First-principles data

| formula | symmetry | case | theory | result |
|---|---|---|---|---|
| CsRb | Pm-3m | - | GGA-PBEsol | electronic density of states near the Fermi level (within about 0.2 eV) 1.095 states/eV per atom; average Fermi velocity 5.353 10⁵ m/s |
| InGaAlAs3 | - | (010) film, about 10 Å thick ({100} on the underlying tetragonal axes) | r2SCAN meta-GGA | EA 4.15 eV |
| InGa3As2Sb2 | Cm | - | SevenNet-0 (machine-learned potential) | volume per atom 28.3 Å³/atom |
| BaCs | Pm-3m, cubic | - | GGA-PBEsol | electronic density of states near the Fermi level (within about 0.4 eV) 1.692 states/eV per atom; mixing energy relative to Ba and Cs in the Im-3m structure 244.6 meV/atom |
| CsGeCl3 | P21/m, monoclinic | - | PET-OMat-S (machine-learned potential) | volume per atom 38.0 Å³/atom |
| BiS2 (001) | C2/m, monoclinic | t_film = 4.4 Å | GGA-PBEsol | EA 4.09 eV |
| SrSnP | - | (001) film, about 9 Å thick (on the ordered crystal's own axes), with In for the outermost Sn | HSEsol | theoretical lowest direct band-gap energy E_dir 1.137 eV |
| VGaC2 (11-20) | P63mc, hexagonal | t_film = 8.2 Å | HSE06 hybrid DFT | theoretical lowest direct band-gap energy E_dir 1.248 eV |